First-principles data

* low-density a-InGaZnO₄ (ρ = 4.75 g/cm³), Ga atom (bonded to 5 O at 1.85 to 2.00 Å), sample 1, generated by quenching, no defect introduced: LAK on r²SCAN geometries (remark: such values missed their lab check; a learned potential made the glass) quadrupole coupling C_Q of ⁷¹Ga 17.2 MHz